[r2SCAN+U+rVV10] LiCr3Cl8 in R-3m: log moment slope with log volume = 0.02, hydrostatic bulk modulus = 21.2 GPa
[r2SCAN] Ag2Pt3Pd in P-3m1: log moment slope with log volume = 1.12, hydrostatic bulk modulus = 193 GPa
[r2SCAN] Y2MgCo2 in Immm: log moment slope with log volume = 2.12, hydrostatic bulk modulus = 62.7 GPa
[r2SCAN] AlVZr in Imma: log moment slope with log volume = 1.84, hydrostatic bulk modulus = 111 GPa
[r2SCAN] Mn6NbTi5 in Immm: log moment slope with log volume = 5.47, hydrostatic bulk modulus = 106 GPa
[r2SCAN+rVV10] Ba7AgBi2O2 in I4/mmm: log moment slope with log volume = -0.15, hydrostatic bulk modulus = 34.6 GPa
[r2SCAN] Cr2PrSi2C in P4/mmm (remark: 4f moments left out): log moment slope with log volume = 1.79, hydrostatic bulk modulus = 143 GPa
[r2SCAN] SnIn2Ti5 in I4/mmm: log moment slope with log volume = 3.42, hydrostatic bulk modulus = 105 GPa
[r2SCAN] Zr4Zn3 in P6/mmm: log moment slope with log volume = 3.62, hydrostatic bulk modulus = 103 GPa
[r2SCAN] MgTa4Ru5 in P4/mmm: log moment slope with log volume = 4.12, hydrostatic bulk modulus = 210 GPa
[r2SCAN] PtFe2Ti in P4/mmm: log moment slope with log volume = 1.02, hydrostatic bulk modulus = 183 GPa
[r2SCAN+U] IrCoAgO6 in P-31c: log moment slope with log volume = 0.16, hydrostatic bulk modulus = 98.6 GPa
[r2SCAN] AlFe2Si in Fm-3m: log moment slope with log volume = 1.42, hydrostatic bulk modulus = 240 GPa
[r2SCAN] CrFeN2 in I-42d: log moment slope with log volume = 0.76, hydrostatic bulk modulus = 193 GPa
[r2SCAN] Fe4YbSb12 in Im-3: log moment slope with log volume = 3.86, hydrostatic bulk modulus = 73.4 GPa
[r2SCAN] AlInV4N2 in P-6m2: log moment slope with log volume = 3.27, hydrostatic bulk modulus = 160 GPa